| formula | symmetry | method | volume [Å³/atom] |
|---|---|---|---|
| monoclinic RbNaGe2O5 | P2_1/c, no. 14 | r2SCANh | 16.0 |
| monoclinic nickel scandium niobium oxide NiSc5Nb6O24 | P2/c, no. 13 | DFT (r2SCAN) | 11.5 |